{"formula": "hexagonal As1 Rh1 Sc1(10-10)", "sg": "P-62m", "case": "film 5.7 angstroms in thickness", "xc": "MACE-MPA-0 (machine-learned potential)", "surface formation energy [J/m2]": 1.5}
{"formula": "monoclinic Mo1 N2 Ta1", "sg": "P2", "xc": "GGA-PBEsol", "K0 [GPa]": 366}
{"formula": "tetragonal Hf3 Mo1 Ru2(110)", "sg": "P4/mmm", "case": "film 4.5 angstroms in thickness", "xc": "HSE", "remark": "doubtful: it includes the strain energy of another functional's geometry", "surface formation energy [J/m2]": 2.3}
{"formula": "cubic pyrochlore Ca2Nb2O7", "experiment": "Ca2Nb2O7 (phase not stated): band gap 4.3 eV (powder)", "xc": "DD-r²SCANH", "computed largest eigenvalue gap in the neighborhood of the Fermi level [eV]": 3.484, "computed gap between the highest occupied and lowest unoccupied levels [eV]": 3.484}
{"formula": "MnCo4Ni4", "sg": "I4/mmm", "case": "(100) surface, 7.4 Å film", "xc": "GGA-PBEsol", "average nearest-neighbour interatomic distance [angstrom]": 2.381, "slab thickness d between the centres of the outermost atoms [angstrom]": 6.025, "shortest nearest-neighbor distance [angstrom]": 2.301}
{"formula": "BaSrMn2F12", "sg": "R-3m", "xc": "SevenNet-l3i5 (machine-learned potential)", "volume per atom [A^3/atom]": 14}
{"formula": "orthorhombic Ag2 Au1 Ni1", "sg": "Cmmm", "xc": "r²SCAN", "lattice parameter a [angstrom]": 3.989, "b-axis lattice constant [angstrom]": 3.997, "cell parameter along the c axis [angstrom]": 7.806, "density [g/cc]": 12.58, "average nearest-neighbour interatomic distance [angstrom]": 2.698, "average distance from Ni to its 12 nearest neighbors [angstrom]": 2.713}
{"formula": "cubic Co8 Mn3 Si5", "sg": "Pm-3m", "xc": "r²SCAN+rVV10", "density of electronic states g(E) within roughly 0.4 eV on either side of the Fermi level [states/eV per atom]": 0.228, "spin polarization P close to the Fermi level [%]": 88.48, "maximum local spin moment [μB]": 3.268}